Within LAK on r2SCAN geometries, an O atom (bonded to 1 In, 1 Ga and 2 Zn at 1.86 to 2.31 Å) in InGaZnO4 (amorphous, low density, 4.75 g/cm³) (defect-free, quenched sample 5) (remark: such values missed their lab check; a learned potential made the glass) is found to have a ¹⁷O NMR quadrupolar coupling parameter C_Q of 3.21 MHz.
Within r2SCAN meta-GGA, an O atom (bonded to 3 Ga; 3.03 Å from the defect) at an O vacancy (charge +2; the missing O was bonded to 2 Ga and 2 Zn; nearest metals Ga at 1.8 Å, Zn at 2.3 Å, Zn at 2.6 Å, Ga at 2.6 Å and Zn at 3.0 Å) in amorphous Ga-Zn-O with Ga:Zn = 2:1 (remark: such values missed their lab check; a learned potential made the glass; includes a lasting rearrangement of the glass) is found to have a ¹⁷O NMR quadrupolar coupling parameter C_Q of 5.93 MHz and a η_Q of 0.31.
An O atom (bonded to 2 In, 1 Ga and 1 Zn; 2.97 Å from the defect) at an O vacancy holding one H (charge +1; as H on metal; the missing O was bonded to 2 In and 2 Zn; nearest metals Zn at 1.9 Å, In at 2.1 Å, In at 2.9 Å, Zn at 3.1 Å and Ga at 3.1 Å) in amorphous multicomponent oxide with In, Ga and Zn cations in a mole ratio of 3:1:2 was studied in r2SCAN meta-GGA (remark: such values missed their lab check; a learned potential made the glass), where its ¹⁷O NMR quadrupolar coupling parameter C_Q equals 1.44 MHz and its η_Q equals 0.22.
Within LAK on r2SCAN geometries, an O atom (bonded to 3 In at 2.11 to 2.15 Å) in am-In2O3 (defect-free, quenched sample 4) (remark: such values missed their lab check; a learned potential made the glass) is found to have a ¹⁷O NMR quadrupolar coupling parameter C_Q of 5.09 MHz.
An O atom (bonded to 3 Ga at 1.87 to 2.07 Å) in am-Ga2O3 (defect-free, quenched sample 4) was studied in r2SCAN with semicore states (remark: such values missed their lab check; a learned potential made the glass), where its ¹⁷O NMR quadrupolar coupling parameter C_Q equals 5.86 MHz.
Within LAK on r2SCAN geometries, an O atom (bonded to 2 In and 1 Zn; 2.96 Å from the defect) at interstitial H (charge -1; as H on metal; nearest metals In at 1.9 Å, In at 2.0 Å, Zn at 3.1 Å, Zn at 3.3 Å and Zn at 3.5 Å) in amorphous In-Ga-Zn oxide (In:Ga:Zn = 2:1:2) (remark: such values missed their lab check; a learned potential made the glass; usually not the lowest form at this charge; includes a lasting rearrangement of the glass) is found to have a ¹⁷O NMR quadrupolar coupling parameter C_Q of 5.13 MHz.
Within HSE06 on r2SCAN geometries, an O atom (bonded to 1 In and 2 Ga; to 2 In and 2 Ga without the defect; 3.41 Å from the defect) at interstitial H (charge -1; as a hydroxyl; nearest metals In at 2.6 Å, In at 2.7 Å, Ga at 2.8 Å, In at 2.8 Å and In at 3.0 Å) in amorphous In-Ga-O with In:Ga = 1:1 (remark: such values missed their lab check; a learned potential made the glass; the structure isn't a minimum in HSE06; metals trap two of the electrons, and in HSE06 such forms are almost never as stable as charge +1; includes a lasting rearrangement of the glass) is found to have a ¹⁷O NMR quadrupolar coupling parameter C_Q of 4.04 MHz.
Within LAK on r2SCAN geometries, an O atom (bonded to 3 In and 1 Ga at 1.95 to 2.39 Å) in amorphous multicomponent oxide with In, Ga and Zn cations in a mole ratio of 3:2:1 (defect-free, quenched sample 2) (remark: such values missed their lab check; a learned potential made the glass; the sign means little, as η is near 1) is found to have a ¹⁷O NMR quadrupolar coupling parameter C_Q of -1.84 MHz.
Within LAK on r2SCAN geometries, an O atom (bonded to 3 Ga; 3.48 Å from the defect) at an O vacancy holding two H (charge +2; as one H on metal and a hydroxyl; the missing O was bonded to 3 Ga; nearest metals Ga at 1.8 Å, Ga at 1.9 Å, Ga at 2.2 Å, Ga at 3.4 Å and Ga at 3.7 Å) in amorphous Ga-Zn-O with Ga:Zn = 5:1 (remark: such values missed their lab check; a learned potential made the glass) is found to have a ¹⁷O NMR quadrupolar coupling parameter C_Q of 3.33 MHz.
An O atom (bonded to 3 In and 1 Zn at 2.08 to 2.27 Å) in amorphous multicomponent oxide with In, Ga and Zn cations in a mole ratio of 1:1:4 (defect-free, quenched sample 3) was studied in r2SCAN with semicore states (remark: such values missed their lab check; a learned potential made the glass; the sign means little, as η is near 1), where its ¹⁷O NMR quadrupolar coupling parameter C_Q equals 2.18 MHz.
An O atom (bonded to 2 In and 2 Zn; 3.97 Å from the defect) at an O vacancy (charge +2; the missing O was bonded to 2 In and 1 Ga; nearest metals In at 2.0 Å, In at 2.2 Å, Ga at 2.3 Å, In at 3.6 Å and Zn at 3.8 Å) in amorphous multicomponent oxide with In, Ga and Zn cations in a mole ratio of 10:1:1 was studied in LAK on r2SCAN geometries (remark: such values missed their lab check; a learned potential made the glass; includes a lasting rearrangement of the glass), where its ¹⁷O NMR quadrupolar coupling parameter C_Q equals 2.17 MHz.
An O atom (bonded to 3 In and 1 Ga; 3.84 Å from the defect) at interstitial H (charge -1; as a hydroxyl; nearest metals In at 2.7 Å, In at 2.7 Å, In at 2.7 Å, In at 2.8 Å and In at 2.9 Å) in amorphous In-Ga-O with In:Ga = 3:1 was studied in r2SCAN meta-GGA (remark: such values missed their lab check; a learned potential made the glass; it may ionize in a larger cell; metals trap two of the electrons, and in HSE06 such forms are almost never as stable as charge +1), where its ¹⁷O NMR quadrupolar coupling parameter C_Q equals -2.23 MHz and its η_Q equals 0.08.